First-principles data

Within RPBE//rev-vdW-DF2, the reaction AlHBr2* → AlHBr* + Br* on Al-terminated Al3Ti(110) is found to have an activation barrier relative to the adsorbed reactant of 0.25 eV and a transition-state energy relative to the gas-phase reactant of -1.14 eV.
Within DFT (r2SCAN), Cl_Mo at the (112)[1-10] STGB in C11b MoSi<sub>2</sub> (solute coverage 1.22 atoms/nm²) (remark: not checked against measurements) is found to have an energy of segregation from the same kind of site in bulk MoSi<sub>2</sub> to the most stable site (negative if bound) of -2.13 eV.
gaseous CuI (name: copper monoiodide) was studied in B2GP-PLYP-D3(BJ)//ωB97X-D3(BJ) (remark: not checked against measurements), where its adiabatic electron affinity EA_ad equals 1.36 eV.
La on Al's site in a stack of amorphous Al<sub>2</sub>O<sub>3</sub> between W(110) electrodes with 6.2 more O per nm² (in a-Al<sub>2</sub>O<sub>3</sub>, 9.5 Å from the outermost atomic plane of the electrode at interface 1, coordinated by 5 O, 8.8×10¹³ cm⁻²) was studied in DFT (r2SCAN) (remark: one site in one model), where its defect charge state q at the Fermi level of the electrode equals 0.00 e and its nearest-neighbour distance of the La atom (La–O) equals 2.22 Å.
Within hybrid DFT (HSE06), silicon-site vanadium in beta-trisilicon tetranitride (charge-state-specific ground-state geometry) (remark: the supercell may bias an open shell's anisotropy; not checked against measurements) is found to have a (+1/0) charge transition level above the VBM at -1.5% hydrostatic volume change of 1.194 eV, a (+1/0) charge transition level above the VBM at +1.5% hydrostatic volume change of 1.099 eV, a thermodynamic transition level ε(+1/0) relative to the valence band maximum under -2% biaxial strain in the (001) plane of 1.202 eV, a thermodynamic transition level ε(+1/0) relative to the valence band maximum under +2% biaxial strain in the (001) plane of 1.080 eV, an ε(+1/0) − E<sub>VBM</sub> for the lowest-energy orientation under [100] uniaxial stress at -1% strain of 1.148 eV and an ε(+1/0) − E<sub>VBM</sub> for the lowest-energy orientation under [100] uniaxial stress at +1% strain of 1.136 eV.
Within ωB97M-V/SMD//B3LYP-D4, the fourth transition state in the aqueous cleavage of the Ge-O bond of Ge(OH)2F-OGe(OH)3 (a cluster model of GeO2) by HF2⁻ (3 further explicit waters, etchant at 1 mol/L, associative path; at this point: Ge-O breaks) is found to have a Wiberg bond index of the Ge–O bond to the leaving group of 0.07, an intrinsic atomic orbital partial charge on the central germanium atom of 1.83 e and an IAO partial charge of the leaving oxygen atom of -0.83 e.
W at the Σ13 (510) symmetric tilt grain boundary about [001] in bcc Mo (one solute per 0.76 nm² of boundary area) was studied in RPBE (remark: the same calculation in r2SCAN missed its lab check), where its solute binding energy at the most stable site relative to a substitutional site in bulk Mo, negative if bound equals 0.03 eV.
Within r2SCAN-D4//ωB97X-D3(BJ), the gas-phase dissociative ionization e⁻ + tBu-dad → (CH3)3CNCHCNC(CH3)3 + H⁺ + 2 e⁻ (parent molecule: 1,4-di-tert-butyl-1,4-diazabutadiene) is found to have a thermochemical threshold at 0 K of 17.32 eV.
Within hybrid DFT (HSE06), a near-interface Ga dangling bond backed by three N, Al<sub>2</sub>O<sub>3</sub> on Al<sub>0.25</sub>Ga<sub>0.75</sub>N(0001) (0.9 Å into the Al0.25Ga0.75N from interface 1, the Ga face, (0001), of Al0.25Ga0.75N against Al2O3, total charge 0, reaction: Ga• + HCl → Ga-Cl + H) (remark: one path at one site in one model; not checked against measurements) is found to have a forward reaction barrier of 0.05 eV, an E<sub>TS</sub> − E<sub>FS</sub> of 0.52 eV and an energy of the final state relative to the initial state of -0.46 eV.
Within rev-vdW-DF2 on r2SCAN+rVV10 geometries, isolated Hf atom on a suspended pristine 1T-HfSe<sub>2</sub> monolayer (remark: not checked against measurements; assumes that the spin changes freely) is found to have a through-sheet diffusion barrier from where the atom lands of 1.49 eV.
An O atom (bonded to 1 In, 1 Ga and 1 Zn at 1.87 to 2.05 Å) in low-density amorphous InGaZnO<sub>4</sub> (5.53 g/cm³) (non-defective cell, melt-quench realization 1) was studied in r2SCAN with semicore states (remark: such values missed their lab check; a learned potential made the glass), where its ¹⁷O quadrupolar coupling constant C_Q equals -2.30 MHz.
titanium monoaluminide (TiAl) [P4/mmm, #123] (L10 structure) was studied in DFT (r2SCAN), where its a-axis length equals 3.975 Å and its lattice parameter c equals 4.062 Å.
a C3≡Si• dangling bond near the SiO<sub>2</sub>/4H-SiC(1-100) interface (Δz = 0.3 Å into 4H-SiC from interface 1) was studied in hybrid DFT (HSE06) (remark: one site in one model), where its total spin moment in charge state -1 equals 0.00 μ_B, its length of the shortest bond formed by the Si atom, with C, charge state -1 equals 1.99 Å and its intrinsic atomic orbital (IAO) partial charge of Si in charge state -1 equals 0.30 e.
Within HSE06-D3(BJ)//r2SCAN+rVV10, the etch step (*O)(*Si)(*SiH)SiH + HCl(g) → (*O)(*SiH)SiHCl + *SiH (HCl breaking the Si-Si back bond; O inserted in one of its back bonds) on H/Si(100)-(2×1) with H-Si-Si-H dimers (1.18 nm² surface cell) (remark: r2SCAN+rVV10 missed its lab check on barriers) is found to have an activation energy E<sub>a</sub> with respect to the adsorbed reactant state of 1.61 eV, an energy of the transition state with respect to the infinitely separated reactants of 1.40 eV, an E<sub>a</sub> (reverse) of 2.24 eV and an overall forward barrier (maximum energy rise between any two states in reaction order) of 1.61 eV.
Within DFT (r2SCAN), an O atom (bonded to 3 In; 2.01 Å from the defect) at interstitial H (charge -1; as a hydroxyl; nearest metals In at 2.6 Å, In at 2.7 Å, In at 3.0 Å, In at 3.0 Å and In at 3.1 Å) in non-crystalline In–Ga–Zn oxide with [In]:[Ga]:[Zn] = 3:1:2 (remark: such values missed their lab check; a learned potential made the glass; the structure isn't a minimum in HSE06; it may ionize in a larger cell; metals trap two of the electrons, and in HSE06 such forms are almost never as stable as charge +1; includes a lasting rearrangement of the glass) is found to have a ¹⁷O quadrupolar coupling constant C_Q of 2.76 MHz and an asymmetry η<sub>Q</sub> of the quadrupole coupling tensor of 0.61.
Within B2GP-PLYP-D3(BJ)//ωB97X-D3(BJ), the gas-phase dissociative electron attachment e⁻ + SiMe(SH) → SiMe⁻ + SH (remark: not checked against measurements) is found to have a thermochemical threshold at 0 K of 3.00 eV.
a stepped W(110) surface with a single Mo adatom at a close-packed step was studied in transition-state theory on RPBE with r2SCAN+rVV10's prefactor (remark: the same calculation in r2SCAN+rVV10 missed its lab check on barriers), where its single-path rate of adatom descent at the step via the hopping mechanism at 25 °C equals 2.4e-19 s⁻¹, its single-path rate of adatom descent at the step via the hopping mechanism at 100 °C equals 4.1e-13 s⁻¹, its single-path rate of adatom descent at the step via the hopping mechanism at 250 °C equals 5.2e-06 s⁻¹ and its single-path rate of adatom descent at the step via the hopping mechanism at 400 °C equals 0.045 s⁻¹.
Within DFT (r2SCAN), chlorine at the commensurate interface between Cu(111) and the Ta-terminated (0001) surface of trigonal Ta<sub>2</sub>N (solute in place of Cu, 0.6 Å away from the interface plane, areal density one solute per 0.72 nm², 13:9 cell matching, rotation angle 13.9°, Ta<sub>2</sub>N in-plane strains of -1.2% and -1.2%) (remark: not checked against measurements; an idealized interface, with no sites tried inside the Ta2N) is found to have an energy of the segregated solute minus that of the solute on a substitutional site in bulk Cu of -0.34 eV.
Within LAK on r2SCAN geometries, an O atom (bonded to 1 Ga and 3 Zn; 3.10 Å from the defect) at an O vacancy holding one H (charge +1; as H on metal; the missing O was bonded to 2 Ga and 1 Zn; nearest metals Ga at 1.7 Å, Zn at 2.9 Å, Ga at 3.0 Å, Zn at 3.4 Å and Zn at 3.4 Å) in a-Ga-Zn-O (cation ratio Ga:Zn = 1:2) (remark: such values missed their lab check; a learned potential made the glass) is found to have a ¹⁷O quadrupolar coupling constant C_Q of 2.59 MHz.
Ge cluster model GeF<sub>3</sub>-GeH<sub>3</sub> undergoing Ge-Ge oxidation by HO<sub>2</sub>⁻ in water (explicit solvation by 3 extra waters, 1 molar etchant, oxidation in more than one elementary step) was studied in PBE0-D3(BJ)/SMD//B3LYP-D4 (remark: this method missed its lab check; ωB97M-V's barriers for Ge and SiGe are far above those from measured etch rates), where its Gibbs free energy barrier at 25 °C (largest rise from the reactants or any preceding minimum) equals 85.1 kJ mol⁻¹ and its log10 of the pseudo-first-order Eyring rate constant per bond in s⁻¹ at 25 °C and 1 mol/L etchant equals -2.1.
Within rev-vdW-DF2//r2SCAN+rVV10, the etch step *Hf + *OH + HF(g) + H2O(g) → *Hf-F + H2O(g) + H2O(g) (HF turning OH into H2O, with H2O as the proton's relay) on hydroxylated monoclinic HfO<sub>2</sub>(001), with 7.6 bridging OH per nm² (1.06 nm² surface cell) (remark: not checked against measurements; other bonds change too) is found to have a most favorable ΔE<sub>r</sub> among the sites examined, with reactants and products both at infinite separation of -0.44 eV.
Within transition-state theory on rev-vdW-DF2//r2SCAN+rVV10, the etch step *Co + *Br → CoBr(g) (the Co is an adatom, and takes Br from the terrace) on Br-covered Co(0001) (1.2 Br atoms per nm² on the terrace) (0.84 nm² surface cell) (remark: not checked against measurements; the products lie above the transition state) is found to have a log10 of the rate coefficient for barrier crossing in s⁻¹ at 25 °C of 7.6, a log10 of the rate coefficient for barrier crossing in s⁻¹ at 250 °C of 9.7 and a log10 of the rate coefficient for barrier crossing in s⁻¹ at 600 °C of 10.8.
Within scalar-relativistic r2SCAN, an isolated pair of neutral H and Cl atoms (lowest electronic state found, positive if the Cl end is positive) is found to have a net electric dipole at a pair distance of 0.05 Å of -0.19 D, a net electric dipole at a pair distance of 0.07 Å of -0.32 D, a net electric dipole at a pair distance of 0.1 Å of -0.45 D, a net electric dipole at a pair distance of 0.125 Å of -0.49 D, a net electric dipole at a pair distance of 0.15 Å of -0.48 D and a net electric dipole at a pair distance of 0.2 Å of -0.40 D.
Diffusion of interstitial phosphorus in titanium disilicide (TiSi<sub>2</sub>) [Fddd, #70] (between jumps P replaces a lattice Si and forces it out, transport along [100], where it is fastest, lattice parameters a, b, c in increasing order, exposed to P2 at 1 bar, extrapolated from the dilute regime ignoring compound formation) was studied in r2SCAN + harmonic transition-state theory (remark: not checked against measurements; a lower, broken-up form of the interstitial isn't counted; one saddle of the network is mostly a move of host atoms, with an assumed prefactor; an unconverged hop may be higher), where its base-10 logarithm of the permeability in atoms per meter per second at 100 °C equals -3.1, its base-10 logarithm of the permeability in atoms per meter per second at 400 °C equals 5.7 and its base-10 logarithm of the permeability in atoms per meter per second at 800 °C equals 9.8.
Within hybrid DFT (HSE06), an O atom (bonded to 1 H at 0.96 Å and 1 Si at 1.60 Å with an angle of 121°; 7.5 Å into the amorphous SiO2 from the interface) in a stack of SiO<sub>2</sub>-covered Si(001) (model #4) (remark: one small model of the interface) is found to have an IAO-derived net atomic charge q(O) in the ground state of -0.85 e.
Within B2GP-PLYP-D3(BJ)//ωB97X-D3(BJ), the gas-phase DI channel e⁻ + ZrCl<sub>2</sub>(NH<sub>2</sub>)<sub>2</sub> → 2e⁻ + ZrCl(NH<sub>2</sub>)<sub>2</sub>⁺ + Cl (remark: not checked against measurements) is found to have a thermochemical threshold at 0 K of 11.54 eV.
Within rev-vdW-DF2//r2SCAN+rVV10, the etch step *PtF2 + *F → PtF3(g) (the Pt is an adatom, and takes F from the terrace) on F-covered Pt(111) (3.7 F atoms per nm² on the terrace) (1.07 nm² surface cell) (remark: not checked against measurements; its electronic state is in doubt; the open-shell product is less sure) is found to have an overall activation energy with desorption included, taken as the largest climb from any state to a later one of 3.14 eV.
Within PBEsol ΔSCF on r2SCAN+rVV10 geometries, a surface Si atom (bonded to 4 Ni and Si, and to O of the adsorbate; 0.1 Å above the adsorbate-free surface's top heavy atom; one of 2 alike) beside reacted acetic acid (split into C2H3O (on Ni and Si) and OH (on Si)) on bare NiSi(010), in the setting Pnma, whose b is the shortest axis (coverage 0.89 per nm²) (remark: its lab check passed, but had no case like this; the thin slab distorts; the surface is metastable, as it has a lower form; other products may be lower) is found to have an E<sub>B</sub>(Si 2p3/2) (E<sub>F</sub> = 0, calibrated to one experimental line) of 99.89 eV and a Si 2p3/2 core-level shift with respect to the substrate line of 0.12 eV.
SiH2(NMe2)2 adsorbed on bare α-Al2O3(0001) (associative (non-dissociative) adsorption at 0.73 nm⁻²) was studied in ωB97M-V//r2SCAN+rVV10 (remark: not checked against measurements; partly dissociated, with a bond stretched by over 18%; a bond of the surface opens), where its adsorption energy (negative if bound) equals -3.28 eV.
N<sub>O</sub> in β-gallia [C2/m, #12] (charge 0, spin 1/2, on the O site with 3 Ga at a mean 1.87 Å, about Cs symmetry, nucleus: O with 3 Ga at 1.84 to 1.95 Å, 2.95 Å from the atom with the most spin) was studied in hybrid DFT (HSE06), where its principal component of A(¹⁷O) with the smallest absolute value equals -0.31 MHz, its intermediate-magnitude principal value of the ¹⁷O hyperfine tensor equals -0.32 MHz, its ¹⁷O HFC principal value A<sub>ii</sub> (greatest in magnitude) equals -13.1 MHz and its core-polarisation term of the isotropic ¹⁷O HFCC equals 3.37 MHz.
The reaction O-AlMe(OiPr)* + NH3 → O-Al(NH2)(OiPr)* + CH4 (co-reactant's ligand exchange; following O-H* + AlMe2(OiPr) → O-AlMe(OiPr)* + CH4; the grafted Al is bonded to one O and one OH of the surface) on α-cristobalite SiO<sub>2</sub>(101) terminated by 4.9 non-geminal single silanol groups per nm² (1.63 nm² surface cell) was studied in rev-vdW-DF2//r2SCAN+rVV10 (remark: r2SCAN+rVV10 missed its lab check on barriers), where its energy barrier measured from the adsorbed state equals 1.58 eV, its E<sub>TS</sub> − E(separated reactants) equals 0.78 eV and its reverse barrier from the adsorbed products equals 1.59 eV.
Within r2SCAN-D4//PBE0-D3(BJ), the gas-phase reaction TeH(NiPr2) → TeH(NHiPr) + propene (remark: not checked against measurements) is found to have a 298 K reaction enthalpy of 64.0 kJ mol⁻¹.